| crystal | space group | method | density of states within about 0.2 eV of the Fermi level [states/eV per atom] |
|---|---|---|---|
| Nb4ZnAlC2 | P-6m2 | rev-vdW-DF2 | 0.446 |